First-principles data

When Nb15Mo in Cmmm is calculated with r²SCAN, the elastic constant (C11) is 259 GPa, the elastic constant (C12) is 139 GPa, the elastic constant (C13) is 139 GPa, the elastic constant (C22) is 207 GPa, the elastic constant (C23) is 188 GPa and the elastic constant (C33) is 212 GPa.